First-principles data

HSE predicts that gamma-lithium metaborate has an electronic permittivity of 2.78, a lowest optical vibration at Γ of 310 cm⁻¹ and a highest vibration at Γ, with the longitudinal shift of 1233 cm⁻¹.
HSE06, on the structure from r2SCAN+U predicts that ZnMnTi2O6 (R3, no. 146) has an electronic permittivity of 5.15.